Simulation summary

With DFT-r2SCAN, we obtain for BaSb2Al2O7 [R32, no. 155] (-1.2% axial strain in the [11-20] direction) a static dielectric constant ε0 of 8.1.

Calculations on HfZr2SiO8 [I-42m] with DFT-r2SCAN yield a static dielectric constant ε0 of 20.3.

Calculations on AlIrS [Pmn21, no. 31] with SOGGA (remark: doubtful) yield a static dielectric constant ε0 of 26.3.

With DFT-PBEsol, we obtain for In2BaS2Se2 [Cccm, no. 66] a static dielectric constant ε0 of 10.2.